r2SCAN+rVV10 predicts that a bilayer of MoSSe (S-Mo-Se from the bottom) on MoSSe (Se-Mo-S from the bottom) sliding from AbA BcB to AbA CaC stacking (at -4% biaxial strain, sites lettered from the bottom, anions in capitals) (remark: not checked against measurements) has a shear domain wall energy (Frenkel-Kontorova model) of 1.001 eV/nm, a γ<sub>DW</sub> (tensile, Frenkel-Kontorova) of 1.602 eV/nm and a Frenkel–Kontorova soliton width for a tensile wall of 7.40 nm.
r2SCAN+rVV10 predicts that an antiparallel-stacked GeI<sub>2</sub> bilayer (interlayer sliding, AbC AcB → AbC BaC) (sites lettered from the bottom, anions in capitals) (remark: not checked against measurements) has a shear domain wall energy (Frenkel-Kontorova model) of 0.427 eV/nm, a γ<sub>DW</sub> (tensile, Frenkel-Kontorova) of 0.691 eV/nm and a Frenkel–Kontorova soliton width for a tensile wall of 5.16 nm.
optB86b-vdW gives the AbBcBbA BcCaCcB → AbBcBbA CaAbAaC interlayer slide in parallel bilayer WSi<sub>2</sub>N<sub>4</sub> (under a vertical pressure of 8 GPa, sites lettered from the bottom, anions in capitals) (remark: not checked against measurements) a shear domain wall energy (Frenkel-Kontorova model) of 2.829 eV/nm, a γ<sub>DW</sub> (tensile, Frenkel-Kontorova) of 4.717 eV/nm and a Frenkel–Kontorova soliton width for a tensile wall of 6.79 nm.
DFT (LDA) gives a parallel GaS homobilayer undergoing a sliding-induced stacking transition from AbbA BccB to AbbA CaaC (under a vertical pressure of 2 GPa, sites lettered from the bottom, anions in capitals) (remark: not checked against measurements) a shear domain wall energy (Frenkel-Kontorova model) of 1.068 eV/nm, a γ<sub>DW</sub> (tensile, Frenkel-Kontorova) of 1.732 eV/nm and a Frenkel–Kontorova soliton width for a tensile wall of 4.69 nm.